Calculated properties

Compound & Symmetry & Functional & Remark & BiVO4–LaVO4 mixing energy (I41/amd endmembers as reference) [meV per atom] \\
\hline
LaBiV2O8 & I-4m2, tetragonal & HSE06 & doubtful: it includes the strain energy of another functional's geometry & 5.450 \\